Computed values

Formula & Symmetry & Method & Result \\
\hline
Zn$_{4}$SeS$_{2}$Te & Pmm2, orthorhombic & r2SCAN+rVV10 & density 4.970 g/cm³; mean distance to the nearest neighbour 2.450 Å; lattice constant a 4.077 Å; lattice constant b 8.136 Å; lattice constant c 5.361 Å; mean distance from Se to its 4 nearest neighbours 2.493 Å \\
KLa2F7 & Cmmm & r²SCAN & density 3.685 g/cm³; mean distance to the nearest neighbour 2.430 Å; lattice constant a 7.539 Å; lattice constant b 11.74 Å; lattice constant c 4.581 Å; mean distance from the La site to its 7 nearest neighbours 2.375 Å \\
Zn$_{2}$CuTa$_{3}$ & P4/mmm, tetragonal & r²SCAN & density 13.24 g/cm³; mean distance to the nearest neighbour 2.770 Å; lattice constant a 2.819 Å; lattice constant c 11.63 Å; mean distance from the Ta site to its 12 nearest neighbours 2.794 Å \\
Ce2Co2Si3Ge3 & C2 & r²SCAN & density 6.902 g/cm³; mean distance to the nearest neighbour 2.409 Å; lattice constant a 5.913 Å; lattice constant b 9.631 Å; lattice constant c 5.917 Å; β of the conventional cell 90.74 ° \\
Sb$_{2}$N$_{2}$TeSe & P$\bar{1}$, triclinic & rVV10 & density 4.004 g/cm³; mean distance to the nearest neighbour 2.161 Å; lattice constant a 4.832 Å; lattice constant b 8.675 Å; lattice constant c 9.624 Å; mean distance from Te to its 2 nearest neighbours 2.865 Å \\
HgPd$_{2}$Pt$_{2}$ & Immm, orthorhombic & r²SCAN & density 16.64 g/cm³; mean distance to the nearest neighbour 2.731 Å; lattice constant a 2.839 Å; lattice constant b 4.043 Å; lattice constant c 13.97 Å; mean distance from the Hg site to its 12 nearest neighbours 2.853 Å \\
IrSnF$_{6}$ & R$\bar{3}$, rhombohedral & PBEsol & density 5.878 g/cm³; mean distance to the nearest neighbour 2.001 Å; lattice constant c 14.93 Å \\
AgZn2AlSe4 & I-42m & r²SCAN & density 5.101 g/cm³; mean distance to the nearest neighbour 2.443 Å; lattice constant a 5.812 Å; lattice constant c 11.21 Å; mean distance from the Zn site to its 4 nearest neighbours 2.469 Å \\